r2SCAN+rVV10 gives Rb<sub>2</sub>Re<sub>3</sub>Se<sub>6</sub> (C2/c, no. 15) a DOS effective mass m<sub>d</sub>* of the conduction band of 2.1 m₀, a N<sub>C</sub> (300 K) of 7.6e+19 per cm³, an energy difference between the first and second conduction bands of 0.18 eV, an effective hole mass of 1.5 m₀, an effective hole mass for density of states calculations of 2.1 m₀ and an effective DOS N<sub>v</sub> (T = 300 K) of 7.7e+19 per cm³.

DFT (r2SCAN) predicts that Ca<sub>2</sub>NiPt<sub>3</sub>Ge<sub>4</sub> (P-4m2, no. 115) has a calculated band gap of 0.0 eV.

DFT (r2SCAN) predicts that potassium disilicate (Cc, no. 9) has an E<sub>f</sub> of -2.7 eV per atom. In the lab, it shows a formation enthalpy of -2508.7 kJ/mol (monoclinic, 298 K).

DFT (r2SCAN) predicts that Mg<sub>14</sub>FeZn (P-6m2, no. 187) has an E<sub>f</sub> of 0.1 eV per atom.

DFT (r2SCAN) predicts that SrPtAu<sub>2</sub>In (Imm2, no. 44) has an interband contribution to ε<sub>2</sub> at 0.5 eV of 56, an interband contribution to ε<sub>2</sub> at 0.75 eV of 34, an interband contribution to ε<sub>2</sub> at 1 eV of 33, an interband contribution to ε<sub>2</sub> at 1.25 eV of 21, an interband contribution to ε<sub>2</sub> at 1.5 eV of 16 and an interband contribution to ε<sub>2</sub> at 2 eV of 11.

DFT (r2SCAN) gives Ce<sub>3</sub>Ni<sub>6</sub>Si<sub>2</sub> (Im-3m, no. 229) (remark: metallic, and in good metals electrons carry most of the heat) a B/G ratio of 2.09, a longitudinal speed of sound of 4.63 km/s, a transverse speed of sound of 2.50 km/s, an average acoustic velocity of 2.79 km/s, a Debye characteristic temperature of 334 K and a minimum phonon thermal conductivity of 0.87 W/m-K.

r2SCAN+rVV10 gives BaPdBi (P6<sub>3</sub>/mmc, no. 194) a ρλ along the worst axis of 106 ×10⁻¹⁶ Ω m².

DFT (r2SCAN) predicts that La<sub>4</sub>Rh<sub>7</sub>Sb<sub>6</sub> (Im-3m, no. 229) has a mean La Bader volume of 20.3 Å3, a mean Rh Bader volume of 20.1 Å3 and a mean Sb Bader volume of 23.6 Å3.